[r²SCAN] TaAuZn2 intermetallic in P4mm, No. 99: EFG tensor eigenvalue V_zz for Ta = 15.4 ×10²¹ V/m², Ta quadrupolar asymmetry parameter η_Q = 0.00, unsigned quadrupole coupling constant (QCC) of Ta = 1183 MHz, maximum tantalum nuclear quadrupole resonance (NQR) frequency = 253 MHz
[r²SCAN] Y2BiSbO8 in Cmmm, No. 65: EFG tensor eigenvalue V_zz for Y = 4.18 ×10²¹ V/m², Y quadrupolar asymmetry parameter η_Q = 0.16, EFG tensor eigenvalue V_zz for Bi = 38.5 ×10²¹ V/m², Bi quadrupolar asymmetry parameter η_Q = 0.93, unsigned quadrupole coupling constant (QCC) of Bi = 393 MHz, maximum bismuth nuclear quadrupole resonance (NQR) frequency = 60.6 MHz
[r²SCAN] MgTi intermetallic in Cmme, No. 67: EFG tensor eigenvalue V_zz for Mg = -0.89 ×10²¹ V/m², Mg quadrupolar asymmetry parameter η_Q = 0.04, unsigned quadrupole coupling constant (QCC) of Mg = 4.29 MHz, maximum magnesium nuclear quadrupole resonance (NQR) frequency = 1.29 MHz, EFG tensor eigenvalue V_zz for Ti = -0.62 ×10²¹ V/m², Ti quadrupolar asymmetry parameter η_Q = 0.19
[r²SCAN] Tm(SeO3)F in P21/c, No. 14: EFG tensor eigenvalue V_zz for Se = -36.4 ×10²¹ V/m², Se quadrupolar asymmetry parameter η_Q = 0.19, EFG tensor eigenvalue V_zz for F = 3.70 ×10²¹ V/m², F quadrupolar asymmetry parameter η_Q = 0.58
[r²SCAN] AgGaAl intermetallic in P3m1, No. 156: EFG tensor eigenvalue V_zz for Ag = -3.04 ×10²¹ V/m², Ag quadrupolar asymmetry parameter η_Q = 0.00, EFG tensor eigenvalue V_zz for Ga = -6.77 ×10²¹ V/m², Ga quadrupolar asymmetry parameter η_Q = 0.00, unsigned quadrupole coupling constant (QCC) of Ga = 28.0 MHz, maximum gallium nuclear quadrupole resonance (NQR) frequency = 14.0 MHz
[r2SCAN+U] Cu2F3 in Imm2: EFG tensor eigenvalue V_zz for Cu = -8.64 ×10²¹ V/m², Cu quadrupolar asymmetry parameter η_Q = 0.28, unsigned quadrupole coupling constant (QCC) of Cu = 46.0 MHz, maximum copper nuclear quadrupole resonance (NQR) frequency = 23.3 MHz
[r²SCAN] PbCd(BO3)2 in R-3: EFG tensor eigenvalue V_zz for Pb = -3.14 ×10²¹ V/m², Pb quadrupolar asymmetry parameter η_Q = 0.00, EFG tensor eigenvalue V_zz for Cd = -4.11 ×10²¹ V/m², Cd quadrupolar asymmetry parameter η_Q = 0.00, EFG tensor eigenvalue V_zz for B = 2.69 ×10²¹ V/m², B quadrupolar asymmetry parameter η_Q = 0.00
[r²SCAN] HfGa2Al intermetallic in I-4m2, No. 119: EFG tensor eigenvalue V_zz for Hf = -6.16 ×10²¹ V/m², Hf quadrupolar asymmetry parameter η_Q = 0.00, unsigned quadrupole coupling constant (QCC) of Hf = 502 MHz, maximum hafnium nuclear quadrupole resonance (NQR) frequency = 108 MHz, EFG tensor eigenvalue V_zz for Al = -1.34 ×10²¹ V/m², Al quadrupolar asymmetry parameter η_Q = 0.00